Calculated properties

r2SCAN+rVV10 run on InGa4S5 in Pnnm, (210) surface (remark: may be polar) finished: E_surf = 0.58 J m-2
r2SCAN run on (112̄0)-oriented Li₂Ti₃Pd₂AuIn₃ surface in P3m1 finished: E_surf = 1.46 J m-2
r2SCAN run on (001)-oriented Mn₃GeAs₄ surface in I4̄2m finished: E_surf = 0.72 J m-2
r2SCAN run on BePt4S5 in P-4m2, (105) surface (remark: may be polar) finished: E_surf = 1.03 J m-2
r2SCAN+rVV10 run on (001)-oriented CsAu₃Ga₄ surface in P4/mmm, alternative termination finished: E_surf = 0.56 J m-2
r2SCAN run on (101̄1)-oriented Al₂H₃F₃ surface in R32 finished: E_surf = 0.67 J m-2
r2SCAN run on (011̄2)-oriented HgHfF₆ surface in R3̄ finished: E_surf = 0.28 J m-2
r2SCAN+rVV10 run on (0001)-oriented InAl₄Bi₂Sb₃ surface in R3m (remark: may be polar) finished: E_surf = 0.81 J m-2
r2SCAN run on (102)-oriented CuAlSi₂As₄ surface in I4̄ (remark: may be polar) finished: E_surf = 0.83 J m-2
r2SCAN+rVV10 run on (100)-oriented Cd₄BeTe₅ surface in I4̄ finished: E_surf = 0.49 J m-2
r2SCAN run on (101)-oriented Na₈Li(CN₂)₃(N₃)₃ surface in P4/mmm (remark: may be polar) finished: E_surf = 0.63 J m-2
r2SCAN run on (130)-oriented LaTiO₂N surface in I2₁2₁2₁, alternative termination finished: E_surf = 1.32 J m-2
r2SCAN run on ScW2C3 in P63/mmc, (10-11) surface finished: E_surf = 2.92 J m-2
r2SCAN run on (110)-oriented SrSm₂Se₄ surface in I4̄2d finished: E_surf = 0.66 J m-2
r2SCAN+rVV10 run on (0001)-oriented HgBi₂ surface in P3̄m1 finished: E_surf = 0.39 J m-2
r2SCAN run on (101̄4)-oriented BaSn(BO₃)₂ surface in R3̄ finished: E_surf = 0.76 J m-2